First-principles data

When the reaction [C2H2N3]* + Ru(tmm)(CO)3 → [C2H2N3]Ru(tmm)(CO)2* + CO (Ru(tmm)(CO)3 = tricarbonyl(trimethylenemethane)ruthenium) at a full inhibitor layer of 1,2,4-triazole (bound by triazole + OH* → C2H2N3* + H2O; 3.4 per nm²) on a-SiO2 (4.1 OH/nm²) (A = 1.45 nm², P = 10 Pa) is calculated with transition-state theory on rev-vdW-DF2//r2SCAN+rVV10 (remark: not checked against measurements; an unconfirmed saddle; one patch of a glass that a learned potential made; the slab has a lower form; with estimated vibrations), the Arrhenius activation energy of the reaction from the adsorbed state (250 °C) is 1.72 eV, the log10 of the rate constant of the reaction from the adsorbed state in s⁻¹ (250 °C) is -4.7, the log10 of the reverse rate constant in s⁻¹ (250 °C) is 4.6 and the log10 of the reaction probability per collision (250 °C) is -18.4.